{"formula": "Al2ZnSnN4", "sg": "Pm, monoclinic", "xc": "PBEsol", "theoretical lowest direct band-gap energy E_dir [eV]": 0.788}
{"formula": "NaLiCu2S2", "sg": "Imm2", "xc": "optB88-vdW", "volume per atom [Å³/atom]": 17.1}
{"formula": "Ba2Mg2SeS3", "sg": "Pmm2", "xc": "r2SCAN", "length of lattice vector a [Å]": 4.286, "length of lattice vector b [Å]": 5.091, "length of lattice vector c [Å]": 9.631, "density [g cm⁻³]": 3.938, "⟨d_NN⟩ [Å]": 2.690, "average distance between Ba and its 7 nearest neighbours [Å]": 3.311}
{"formula": "Ag2Au", "sg": "I4/mmm, tetragonal", "case": "biaxially strained by +3% in the (001) plane, cell otherwise fixed", "xc": "HSE06", "theoretical VBM–CBM gap [eV]": 0.00}